Simulation summary

- OCH₃-terminated α-cristobalite SiO₂(101) (4.9 OCH₃/nm²), reaction OMe* + MoOCl4 → Cl* + MoOCl3(OMe), 1.63 nm² surface unit cell, gas-phase pressure of 10 Pa: transition-state theory on rev-vdW-DF2//r2SCAN+rVV10 (remark: this method missed its lab check on sticking probabilities) log10 of the net rate per site in s⁻¹, ignoring competing reactions (150 °C) -11.4, log10 of the net rate per site in s⁻¹, ignoring competing reactions (250 °C) -9.5, log10 of the net rate per site in s⁻¹, ignoring competing reactions (350 °C) -8.2, log10 of the net rate per site in s⁻¹, ignoring competing reactions (450 °C) -7.3
- F-terminated amorphous HfO₂ (6.7 F nm⁻²), reaction HfCl4 → HfCl4* (between the inhibitors) at a full inhibitor layer of aniline (bound by aniline → aniline*; 3.3 per nm²), less one molecule per cell,, 1.19 nm² surface unit cell, gas-phase pressure of 10 Pa: transition-state theory on rev-vdW-DF2//r2SCAN+rVV10 (remark: not checked against measurements; a lower path may exist; from a constrained structure, not a true saddle; one patch of a glass that a learned potential made; the product can fall back, so it assumes a further step that takes 1 s; the slab has a lower form; the top may be a constrained point on the way into the layer; with estimated vibrations) log10 of the net rate per site in s⁻¹, ignoring competing reactions (150 °C) 3.0, log10 of the net rate per site in s⁻¹, ignoring competing reactions (250 °C) -0.1, log10 of the net rate per site in s⁻¹, ignoring competing reactions (350 °C) -2.3
- pristine W(110), reaction AlCl3 → AlCl2* + Cl* at a full inhibitor layer of butanethiol (bound by BuSH → C4H9S* + ½ H2; 6.1 per nm²), 1.48 nm² surface unit cell, gas-phase pressure of 10 Pa: transition-state theory on rev-vdW-DF2//r2SCAN+rVV10 (remark: not checked against measurements; from a constrained structure, not a true saddle; the inhibitors move aside, over an unknown barrier; the top may be a constrained point on the way into the layer; with estimated vibrations) log10 of the net rate per site in s⁻¹, ignoring competing reactions (150 °C) -32.2, log10 of the net rate per site in s⁻¹, ignoring competing reactions (250 °C) -25.9, log10 of the net rate per site in s⁻¹, ignoring competing reactions (350 °C) -21.6
- amorphous Si3N4 with 4.3 NH2 and 4.3 NH per nm², carrying the product of N-H* + MoCp2H2 → N-MoH2(C5H5)* + CpH, reaction MoH2(C5H5)* + H2 → MoH3(C5H5)* + H* (with that H on an atom that held the fragment), 1.16 nm² surface unit cell, gas-phase pressure of 10 Pa: transition-state theory on r2SCAN+rVV10 (remark: not checked against measurements; includes a rearrangement of the surface; its edge-sharing tetrahedra may be unusually reactive; one patch of a glass that a learned potential made; the product can fall back, so it assumes a further step that takes 1 s; the slab has a lower form) log10 of the net rate per site in s⁻¹, ignoring competing reactions (150 °C) -11.4, log10 of the net rate per site in s⁻¹, ignoring competing reactions (250 °C) -11.3, log10 of the net rate per site in s⁻¹, ignoring competing reactions (350 °C) -11.2, log10 of the net rate per site in s⁻¹, ignoring competing reactions (450 °C) -11.1
- amorphous MoO3 with 4.1 OH per nm² (a model of molybdenum's native oxide), carrying the product of Ru(PhEt)(Et-chd) → Ru(PhEt)* + Et-chd, reaction Ru(PhEt)* + H2 → Ru(H2)* + PhEt, 1.46 nm² cell, gas at 10 Pa: transition-state theory on HSE06-D3(BJ)//r2SCAN+rVV10 (remark: not checked against measurements; a lower path may exist; a structure isn't fully relaxed; from a constrained structure, not a true saddle; includes a rearrangement of the surface; its electronic state is in doubt; one patch of a glass that a learned potential made; the precursor's own reaction is doubtful; with estimated vibrations) log10 of the net rate per site in s⁻¹, ignoring competing reactions (150 °C) -4.0, log10 of the net rate per site in s⁻¹, ignoring competing reactions (250 °C) -2.1, log10 of the net rate per site in s⁻¹, ignoring competing reactions (350 °C) -1.1, log10 of the net rate per site in s⁻¹, ignoring competing reactions (450 °C) -0.4
- pristine Ru(0001), reaction [C8H19O3P]* + Ru(tmm)(CO)3 → [C8H19O3P]Ru(tmm)(CO)2* + CO (Ru(tmm)(CO)3 = tricarbonyl(trimethylenemethane)ruthenium) at a full inhibitor layer of octylphosphonic acid (bound by OctPO3H2 → PC8H18O3* + ½ H2; 5.7 per nm²), 1.57 nm² surface unit cell, gas-phase pressure of 10 Pa: transition-state theory on optB88-vdW//r2SCAN+rVV10 (remark: not checked against measurements; a structure isn't fully relaxed; an inhibitor lifts off the surface, over an unknown barrier; from a constrained structure, not a true saddle; the final products' energy is unknown; with estimated vibrations) log10 of the net rate per site in s⁻¹, ignoring competing reactions (150 °C) -43.3, log10 of the net rate per site in s⁻¹, ignoring competing reactions (250 °C) -35.3, log10 of the net rate per site in s⁻¹, ignoring competing reactions (350 °C) -29.8
- pristine Cu(111), reaction [C6H6N]* + Ir(MeCp)(chd) → MeCp* + [C6H6N]Ir(chd) (Ir(MeCp)(chd) = (1,3-cyclohexadiene)(methylcyclopentadienyl)iridium) at a full inhibitor layer of aniline (bound by aniline → C6H6N* + ½ H2; 5.4 per nm²), 1.48 nm² surface unit cell, gas-phase pressure of 10 Pa: transition-state theory on rev-vdW-DF2//r2SCAN+rVV10 (remark: not checked against measurements; a surface atom is drawn up, over an unknown barrier; an inhibitor lifts off the surface, over an unknown barrier; from a constrained structure, not a true saddle; the final products' energy is unknown; with estimated vibrations) log10 of the net rate per site in s⁻¹, ignoring competing reactions (150 °C) -34.5, log10 of the net rate per site in s⁻¹, ignoring competing reactions (250 °C) -28.0, log10 of the net rate per site in s⁻¹, ignoring competing reactions (350 °C) -23.6
- clean TiN(100) surface, reaction [C2F3O2]* + Mo(CO)6 → [C2F3O2]Mo(CO)5* + CO at a full inhibitor layer of CF3COOH (bound by CF3COOH → C2O2F3* + ½ H2; 5.6 per nm²), 1.78 nm² surface unit cell, gas-phase pressure of 10 Pa: transition-state theory on optB88-vdW//r2SCAN+rVV10 (remark: not checked against measurements; from a constrained structure, not a true saddle; the final products' energy is unknown; with estimated vibrations) log10 of the net rate per site in s⁻¹, ignoring competing reactions (150 °C) -79.3, log10 of the net rate per site in s⁻¹, ignoring competing reactions (250 °C) -64.5, log10 of the net rate per site in s⁻¹, ignoring competing reactions (350 °C) -54.4